Al5Mg2Ba2LiN8(100) surface in P-1, No. 2 was studied in r2SCAN (remark: about 1.7 eV more on a face of like energy), where its semi-local DFT electron affinity (EA) equals -0.69 eV and its ionization energy (IE) calculated with a semilocal XC functional equals 2.24 eV. Within r2SCAN+rVV10, the (20-1) surface of Nd2NI3 in C2/m (remark: 4f levels left out) is found to have a semi-local DFT electron affinity (EA) of 4.52 eV and an ionization energy (IE) calculated with a semilocal XC functional of 6.04 eV. InMn2AgTe4(110) surface in I-42m, No. 121 was studied in r2SCAN+rVV10, where its semi-local DFT electron affinity (EA) equals 4.23 eV and its ionization energy (IE) calculated with a semilocal XC functional equals 5.71 eV. The (010) surface of InAsO4 in Pbcn was studied in r2SCAN+rVV10, where its semi-local DFT electron affinity (EA) equals 6.35 eV and its ionization energy (IE) calculated with a semilocal XC functional equals 8.81 eV. The (001) surface of MgC2 in P42/mnm was studied in r2SCAN+rVV10 (remark: the crystal distorts in a learned potential), where its semi-local DFT electron affinity (EA) equals 3.80 eV and its ionization energy (IE) calculated with a semilocal XC functional equals 6.63 eV. Within r2SCAN+rVV10, InSeO5H(100) surface in P2_1/c, No. 14 is found to have a semi-local DFT electron affinity (EA) of 5.13 eV and an ionization energy (IE) calculated with a semilocal XC functional of 8.41 eV.